Relaxed structures from a DFT study of these cases:
- a Ge dangling bond (backed by two Ge and one O) with added NH2 near the interface of GeO2 on Ge(001)
- a Ge dangling bond (backed by two Ge and one O) near the interface of GeO2 on Ge(001)

They can include metastable forms and reference structures, such as a clean host or a free molecule. Learned potentials proposed many of the starting structures, and made any amorphous part.

A periodic cell (Ge124H7NO63), relaxed in r2SCAN:
195
Lattice="11.3532 0 0 0 11.3532 0 0.4811 -0.3806 28.5721" pbc="T T T"
O 5.025 4.808 0.107
H 4.36 9.275 0.062
O 5.798 0.57 0.579
O 3.165 2.823 0.821
O 8.58 8.225 0.791
H 11.153 5.429 1.031
Ge 7.22 1.368 1.308
Ge 2.04 7.433 1.286
Ge 9.765 9.467 1.316
Ge 1.972 1.646 1.436
Ge 4.287 4.02 1.513
Ge 10.189 4.356 1.53
Ge 3.871 9.164 1.487
Ge 7.457 7.105 1.663
Ge 8.608 11.187 2.647
Ge 2.952 5.63 2.745
Ge 0.2 8.391 2.656
Ge 3.056 11.175 2.702
Ge 0.185 2.745 2.755
Ge 5.921 2.782 2.831
Ge 5.74 8.35 2.86
Ge 8.747 5.589 3.028
Ge 10.073 1.26 4.088
Ge 1.526 9.877 4.147
Ge 4.492 1.252 4.157
Ge 1.557 4.194 4.191
Ge 7.191 9.859 4.17
Ge 7.261 4.165 4.317
Ge 4.399 6.904 4.278
Ge 10.221 7.043 4.267
Ge 3.024 2.723 5.533
Ge 8.71 2.687 5.6
Ge 2.963 8.42 5.579
Ge 8.681 8.457 5.569
Ge 0.115 11.253 5.589
Ge 5.815 5.543 5.714
Ge 0.206 5.58 5.684
Ge 5.856 11.253 5.658
Ge 1.57 1.332 6.967
Ge 10.102 4.138 7.028
Ge 7.272 7.027 7.01
Ge 4.403 9.82 7.015
Ge 10.069 9.846 7.045
Ge 7.287 1.308 7.058
Ge 4.396 4.101 7.069
Ge 1.609 7.003 7.073
Ge 2.98 -0.093 8.392
Ge 0.178 2.734 8.437
Ge 8.672 5.584 8.409
Ge 0.145 8.408 8.446
Ge 5.84 8.418 8.442
Ge 8.679 -0.1 8.496
Ge 5.849 2.712 8.463
Ge 3.01 5.566 8.485
Ge 4.392 1.299 9.844
Ge 7.263 4.181 9.836
Ge 1.592 9.832 9.825
Ge 10.123 1.327 9.883
Ge 1.569 4.146 9.889
Ge 4.449 6.992 9.885
Ge 10.071 6.982 9.862
Ge 7.238 9.831 9.896
Ge 8.697 2.798 11.249
Ge 0.201 -0.126 11.259
Ge 5.772 -0.114 11.281
Ge 3.01 2.725 11.29
Ge 5.852 5.555 11.294
Ge 11.488 5.572 11.285
Ge 3.015 8.439 11.266
Ge 8.659 8.395 11.301
Ge 7.187 1.405 12.572
Ge 1.578 7.015 12.647
Ge 1.628 1.254 12.7
Ge 4.409 4.163 12.721
Ge 10.089 4.175 12.749
Ge 7.237 6.969 12.734
Ge 10.134 9.82 12.668
Ge 4.381 9.841 12.774
Ge 8.633 -0.02 13.863
Ge 5.813 2.727 14.133
Ge 11.562 2.677 14.052
Ge 2.963 5.607 14.088
Ge 5.78 8.37 14.15
Ge 11.573 8.401 14.13
Ge 8.675 5.613 14.191
Ge 2.995 -0.097 14.275
Ge 7.331 9.872 15.284
Ge 10.064 1.258 15.359
Ge 1.641 4.073 15.464
Ge 7.215 4.157 15.55
Ge 4.261 7.029 15.63
Ge 10.192 6.986 15.593
Ge 4.509 1.281 15.681
Ge 1.553 9.805 15.718
Ge 9.17 8.973 16.572
Ge 10.89 10.792 16.73
Ge 8.903 2.877 16.755
Ge 6.078 -0.193 16.87
Ge 11.368 5.203 16.853
Ge 5.623 5.458 16.89
Ge 3.304 3.03 16.989
O 9.928 4.236 17.194
Ge 2.99 8.487 17.274
O 4.452 4.281 17.551
H 6.975 0.663 17.761
O 6.405 6.426 18.17
O 8.388 8.884 18.177
O 10.828 0.211 18.343
O 8.515 2.144 18.328
Ge 4.794 9.739 18.361
O 2.507 2.458 18.47
N 0.776 5.19 18.496
H 1.588 5.796 18.566
O 2.168 7.64 18.681
H 11.442 5.491 19.18
O 4.033 11.085 19.225
O 10.726 7.675 19.337
O 6.849 3.926 19.576
O 5.55 8.736 19.627
Ge 6.4 7.211 19.739
Ge 9.196 8.498 19.675
Ge 8.338 3.005 19.828
Ge 0.99 8.179 19.878
O 1.116 9.915 19.867
Ge 11.034 10.921 19.944
O 9.794 3.911 20.149
Ge 2.651 2.929 20.151
O 3.933 4.109 20.289
O 8.007 7.481 20.435
O 9.659 9.968 20.515
Ge 5.584 4.388 20.721
Ge 4.048 0.184 20.899
O 1.292 3.679 20.921
O 5.694 6.121 20.932
O 11.364 0.91 20.977
O 2.925 1.486 21.093
O 8.112 1.896 21.158
O 5.677 0.662 21.327
Ge 10.996 3.873 21.422
O 1.258 7.641 21.516
O 3.576 10.159 21.848
O 10.875 5.487 22.033
Ge 6.639 1.886 22.107
O 5.956 3.502 22.186
O 5.731 8.373 22.586
Ge 11.177 1.155 22.704
O 10.587 2.8 22.738
Ge 0.426 6.753 22.791
Ge 4.463 9.461 23.169
O 10.054 -0.023 23.271
O 3.452 2.814 23.607
O 10.449 7.577 23.629
O 1.271 1.005 23.677
O 7.04 1.49 23.742
O 7.726 6.39 23.73
Ge 6.136 7.143 23.792
O 1.705 6.252 23.88
H 3.954 3.539 23.999
O 4.683 6.116 23.968
O 3.254 8.609 24.098
O 5.046 10.807 24.125
Ge 3.195 6.921 24.545
Ge 6.578 0.075 24.646
Ge 2.13 2.233 24.58
Ge 9.258 6.723 24.624
O 7.932 10.318 24.651
Ge 9.527 -0.305 24.923
O 1.055 3.568 24.9
O 10.092 5.252 25.091
O 6.039 8.214 25.19
O 10.496 9.761 25.566
H 9.5 0.944 25.778
O 2.823 1.491 26.003
Ge 11.27 4.307 25.981
O 8.749 7.615 26.056
O 6.416 0.668 26.286
O 3.092 6.694 26.278
Ge 7.104 8.008 26.546
O 1.719 10.164 26.487
O 10.398 3.004 26.779
O 0.46 7.714 26.922
Ge 11.54 9.432 26.899
Ge 2.665 0.141 27.078
O 0.869 5.097 27.231
O 6.395 6.607 27.304
Ge 1.75 6.62 27.432
O 6.922 9.455 27.512
O 4.204 10.762 27.48
O 8.14 4.361 27.642
Ge 5.944 10.933 27.557
Ge 9.373 3.227 28.201
Ge 6.963 5.402 28.446
O 10.818 9.915 28.423
O 1.781 0.655 28.498
O 8.612 1.657 28.509

A periodic cell (Ge124H7NO63), relaxed in r2SCAN:
195
Lattice="11.3532 0 0 0 11.3532 0 0.4811 -0.3806 28.5721" pbc="T T T"
H 4.289 9.334 0.047
O 4.985 4.886 0.147
O 10.722 10.189 0.078
O 5.776 0.521 0.536
O 3.164 2.845 0.838
O 8.626 8.255 0.782
H 11.126 5.417 0.985
Ge 7.174 1.329 1.302
Ge 1.993 7.45 1.27
Ge 1.971 1.666 1.449
Ge 9.812 9.455 1.407
Ge 4.272 4.051 1.537
Ge 10.169 4.365 1.539
Ge 3.834 9.188 1.482
Ge 7.468 7.146 1.627
Ge 0.196 8.367 2.742
Ge 3.034 11.191 2.721
Ge 8.593 11.196 2.661
Ge 0.176 2.766 2.765
Ge 5.904 2.782 2.826
Ge 2.922 5.657 2.75
Ge 5.732 8.377 2.831
Ge 8.731 5.62 3.022
Ge 10.059 1.284 4.094
Ge 4.474 1.27 4.171
Ge 1.54 4.219 4.208
Ge 1.519 9.894 4.178
Ge 7.175 9.871 4.179
Ge 7.248 4.182 4.303
Ge 4.39 6.938 4.265
Ge 10.199 7.033 4.318
Ge 3.013 2.75 5.546
Ge 0.1 -0.073 5.602
Ge 8.7 2.718 5.604
Ge 2.967 8.449 5.593
Ge 8.662 8.477 5.59
Ge 0.194 5.586 5.724
Ge 5.803 5.568 5.701
Ge 5.846 11.276 5.67
Ge 1.555 1.363 6.981
Ge 7.249 7.051 7.022
Ge 4.391 9.852 7.035
Ge 7.275 1.344 7.063
Ge 4.386 4.138 7.073
Ge 10.083 4.155 7.057
Ge 1.603 7.041 7.084
Ge 10.053 9.88 7.058
Ge 2.969 -0.055 8.412
Ge 8.656 5.619 8.424
Ge 8.667 -0.056 8.506
Ge 0.167 2.76 8.459
Ge 5.842 2.755 8.471
Ge 3.003 5.605 8.493
Ge 5.825 8.45 8.458
Ge 0.141 8.453 8.458
Ge 4.386 1.346 9.854
Ge 10.105 1.368 9.907
Ge 1.56 4.188 9.895
Ge 7.246 4.227 9.858
Ge 4.43 7.033 9.905
Ge 10.068 7.023 9.864
Ge 1.569 9.889 9.854
Ge 7.223 9.875 9.898
Ge 5.773 -0.059 11.292
Ge 11.532 -0.064 11.303
Ge 3.002 2.776 11.296
Ge 8.692 2.855 11.271
Ge 5.835 5.602 11.321
Ge 11.481 5.613 11.292
Ge 8.658 8.447 11.288
Ge 2.994 8.488 11.281
Ge 7.192 1.462 12.593
Ge 1.609 1.347 12.729
Ge 4.389 4.202 12.746
Ge 7.249 7.03 12.723
Ge 1.554 7.058 12.662
Ge 10.097 9.867 12.688
Ge 10.095 4.227 12.778
Ge 4.371 9.898 12.766
Ge 8.632 0.05 13.908
Ge 11.567 2.771 14.135
Ge 2.957 5.672 14.106
Ge 5.806 8.443 14.116
Ge 11.528 8.441 14.133
Ge 5.814 2.776 14.157
Ge 8.671 5.675 14.198
Ge 2.968 -0.039 14.252
Ge 7.275 9.975 15.309
Ge 10.078 1.309 15.419
Ge 1.629 4.212 15.569
Ge 7.21 4.241 15.563
Ge 4.302 7.118 15.565
Ge 10.099 7.106 15.646
Ge 4.484 1.315 15.669
Ge 1.513 9.864 15.654
Ge 9.089 9.116 16.639
Ge 8.891 2.94 16.749
Ge 10.922 10.84 16.804
Ge 5.942 -0.203 16.938
Ge 11.296 5.373 16.93
Ge 5.613 5.549 16.889
Ge 3.331 3.087 16.96
Ge 2.883 8.441 17.121
O 10.003 4.207 17.269
O 4.503 4.305 17.529
H 6.803 0.644 17.871
O 1.946 7.229 18.038
O 6.353 6.482 18.217
O 8.195 9.159 18.198
O 8.499 2.155 18.298
O 2.514 2.537 18.447
Ge 4.557 9.718 18.37
O 11.089 0.099 18.475
N 0.364 5.543 18.8
O 10.312 7.595 18.945
H 1.145 4.937 19.03
H 10.894 5.139 19.258
O 3.821 11.072 19.261
Ge 0.702 7.435 19.376
O 1.109 9.201 19.433
O 6.864 3.969 19.566
Ge 9.042 8.584 19.621
O 5.303 8.728 19.653
Ge 8.307 2.978 19.815
Ge 6.267 7.278 19.781
Ge 11.365 10.462 19.903
Ge 2.735 2.931 20.136
O 9.789 3.825 20.227
O 3.905 4.22 20.233
O 7.844 7.655 20.467
O 9.822 9.857 20.532
O 1.224 3.61 20.678
Ge 5.572 4.409 20.694
Ge 4.021 0.151 20.929
O 5.682 6.126 20.983
O 0.762 0.135 21.084
O 8.047 1.85 21.11
O 0.904 7.142 21.139
O 3.131 1.621 21.187
O 5.694 0.524 21.302
Ge 11.018 3.559 21.465
O 3.492 10.194 21.93
Ge 6.575 1.832 22.054
O 5.865 3.433 22.109
O 10.695 2.161 22.428
O 10.884 4.965 22.451
O 5.652 8.367 22.537
Ge 11.61 0.681 22.659
Ge 11.692 6.498 22.655
Ge 4.433 9.465 23.2
O 10.597 10.833 23.388
O 10.387 7.382 23.483
O 7.647 6.308 23.636
O 1.633 0.967 23.68
O 6.972 1.525 23.706
O 3.429 3.098 23.692
O 1.699 6.243 23.734
Ge 6.083 7.107 23.707
O 4.631 6.091 23.908
H 3.941 3.787 24.136
O 3.231 8.607 24.132
O 5.077 10.788 24.145
O 8.018 10.366 24.421
Ge 9.184 6.616 24.53
Ge 3.142 6.899 24.481
Ge 6.632 0.065 24.592
Ge 2.182 2.329 24.625
Ge 9.61 -0.304 24.826
O 0.855 3.451 24.83
O 6.032 8.187 25.105
O 9.901 5.152 25.162
H 9.54 1.137 25.29
O 8.724 7.603 25.913
Ge 11.174 4.266 25.968
O 2.875 1.673 26.092
O 10.159 9.964 26.07
O 3.045 6.595 26.204
O 6.534 0.604 26.255
O 1.598 10.405 26.341
Ge 7.095 7.969 26.459
O 0.537 7.826 26.731
O 10.381 2.96 26.835
Ge 2.674 0.23 27.044
Ge 11.567 9.527 26.961
O 0.777 5.143 27.154
O 6.414 6.552 27.212
Ge 1.697 6.646 27.354
O 4.199 10.768 27.351
O 6.878 9.389 27.457
Ge 5.945 10.894 27.5
O 8.083 4.287 27.683
Ge 9.344 3.187 28.24
Ge 6.954 5.414 28.43
O 1.819 0.66 28.505
O 8.614 1.604 28.536

A periodic cell (Ge124H7NO63), relaxed in HSE06:
195
Lattice="11.3532 0 0 0 11.3532 0 0.4811 -0.3806 28.5721" pbc="T T T"
O 8.16 2.007 0.014
H 4.297 9.355 0.071
O 10.649 10.254 0.075
O 5.003 4.903 0.182
O 5.812 0.522 0.544
O 8.626 8.277 0.825
O 3.171 2.86 0.878
H 11.159 5.437 1.014
Ge 7.188 1.337 1.327
Ge 2.011 7.453 1.288
Ge 9.812 9.48 1.422
Ge 1.984 1.677 1.473
Ge 3.846 9.199 1.508
Ge 4.283 4.063 1.558
Ge 10.191 4.383 1.554
Ge 7.477 7.158 1.651
Ge 0.208 8.385 2.74
Ge 3.045 11.203 2.744
Ge 8.602 11.209 2.69
Ge 0.187 2.777 2.781
Ge 5.913 2.789 2.842
Ge 2.935 5.669 2.771
Ge 5.742 8.386 2.856
Ge 8.746 5.63 3.038
Ge 10.072 1.295 4.111
Ge 4.486 1.28 4.19
Ge 1.551 4.229 4.222
Ge 1.528 9.902 4.189
Ge 7.183 9.881 4.2
Ge 7.262 4.19 4.316
Ge 4.4 6.947 4.284
Ge 10.214 7.05 4.324
Ge 0.112 -0.064 5.614
Ge 8.713 2.728 5.616
Ge 3.025 2.762 5.558
Ge 2.976 8.46 5.603
Ge 8.676 8.488 5.599
Ge 5.857 -0.067 5.687
Ge 0.206 5.602 5.731
Ge 5.816 5.576 5.713
Ge 1.568 1.373 6.988
Ge 7.263 7.061 7.027
Ge 4.401 9.861 7.045
Ge 7.289 1.355 7.074
Ge 4.399 4.147 7.083
Ge 10.096 4.169 7.063
Ge 1.615 7.052 7.094
Ge 10.064 9.889 7.068
Ge 2.979 -0.043 8.418
Ge 8.669 5.631 8.43
Ge 8.681 -0.046 8.514
Ge 0.18 2.771 8.462
Ge 5.855 2.765 8.479
Ge 3.016 5.615 8.499
Ge 0.153 8.464 8.466
Ge 5.838 8.459 8.462
Ge 4.397 1.355 9.859
Ge 10.12 1.379 9.91
Ge 1.574 4.197 9.898
Ge 7.26 4.238 9.861
Ge 4.444 7.042 9.908
Ge 10.08 7.033 9.87
Ge 1.581 9.9 9.858
Ge 7.236 9.883 9.901
Ge 0.192 -0.053 11.306
Ge 5.786 -0.051 11.292
Ge 3.014 2.785 11.299
Ge 8.708 2.867 11.269
Ge 5.848 5.611 11.321
Ge 11.495 5.622 11.293
Ge 3.007 8.497 11.28
Ge 8.671 8.457 11.291
Ge 7.208 1.471 12.584
Ge 1.621 1.357 12.73
Ge 4.403 4.212 12.745
Ge 7.262 7.039 12.722
Ge 1.569 7.068 12.658
Ge 10.111 9.877 12.689
Ge 10.109 4.237 12.778
Ge 4.383 9.907 12.763
Ge 8.645 0.062 13.903
Ge 5.832 2.782 14.144
Ge 11.58 2.782 14.136
Ge 2.971 5.683 14.102
Ge 5.817 8.451 14.11
Ge 11.544 8.451 14.127
Ge 2.982 -0.03 14.246
Ge 8.687 5.685 14.193
Ge 7.287 9.983 15.296
Ge 10.088 1.32 15.417
Ge 7.226 4.244 15.549
Ge 1.644 4.223 15.566
Ge 4.315 7.129 15.562
Ge 10.117 7.116 15.635
Ge 1.529 9.872 15.646
Ge 4.503 1.323 15.651
Ge 9.108 9.127 16.619
Ge 8.905 2.953 16.751
Ge 10.938 10.847 16.789
Ge 5.957 -0.194 16.927
Ge 3.353 3.091 16.939
Ge 11.311 5.387 16.922
Ge 5.629 5.55 16.869
Ge 2.894 8.453 17.119
O 10.018 4.223 17.238
O 4.518 4.311 17.497
H 6.824 0.658 17.853
O 1.952 7.253 18.038
O 6.381 6.469 18.193
O 8.216 9.173 18.174
O 8.509 2.187 18.303
O 2.566 2.515 18.423
Ge 4.574 9.729 18.363
O 11.107 0.092 18.46
N 0.352 5.573 18.789
O 10.332 7.636 18.918
H 1.106 4.946 19.049
H 10.864 5.196 19.234
O 3.87 11.074 19.276
Ge 0.709 7.457 19.367
O 1.119 9.214 19.447
O 6.873 3.977 19.579
Ge 9.051 8.6 19.597
O 5.33 8.714 19.609
Ge 6.289 7.271 19.747
Ge 8.317 3.001 19.82
Ge 11.372 10.472 19.895
Ge 2.747 2.924 20.106
O 9.786 3.863 20.234
O 3.924 4.198 20.221
O 7.862 7.652 20.425
O 9.826 9.87 20.504
O 1.221 3.597 20.6
Ge 5.578 4.419 20.691
Ge 4.048 0.168 20.936
O 5.68 6.136 20.943
O 0.76 0.133 21.085
O 8.057 1.884 21.12
O 0.886 7.148 21.124
O 3.127 1.619 21.162
O 5.704 0.575 21.318
Ge 11.042 3.578 21.434
O 3.542 10.212 21.942
Ge 6.595 1.868 22.069
O 5.883 3.462 22.11
O 10.728 2.184 22.392
O 10.957 4.959 22.449
Ge 11.614 0.698 22.647
Ge 11.703 6.516 22.648
O 5.672 8.367 22.562
Ge 4.468 9.479 23.215
O 10.581 10.873 23.37
O 10.381 7.366 23.473
O 1.613 0.983 23.695
O 6.98 1.558 23.72
O 3.441 3.084 23.726
O 1.715 6.304 23.72
O 7.65 6.308 23.658
Ge 6.09 7.11 23.729
O 4.633 6.112 23.927
H 3.938 3.784 24.158
O 3.269 8.629 24.15
O 5.121 10.796 24.151
O 8.035 10.412 24.439
Ge 9.189 6.614 24.535
Ge 3.151 6.926 24.492
Ge 6.653 0.104 24.608
Ge 2.185 2.324 24.646
Ge 9.637 -0.296 24.833
O 0.884 3.462 24.875
O 6.046 8.18 25.123
O 9.932 5.168 25.17
H 9.594 1.132 25.338
O 8.723 7.599 25.912
Ge 11.187 4.275 25.989
O 10.216 9.933 26.018
O 2.868 1.656 26.105
O 3.031 6.62 26.209
O 6.543 0.619 26.272
O 1.623 10.389 26.397
Ge 7.107 7.974 26.473
O 0.544 7.837 26.839
O 10.381 2.982 26.853
Ge 11.572 9.538 26.992
Ge 2.693 0.227 27.072
O 0.785 5.155 27.171
O 6.437 6.57 27.245
Ge 1.714 6.645 27.385
O 6.887 9.402 27.449
O 4.224 10.788 27.371
Ge 5.965 10.906 27.514
O 8.094 4.297 27.729
Ge 9.358 3.202 28.263
O 1.85 0.663 28.532
Ge 6.965 5.427 28.454
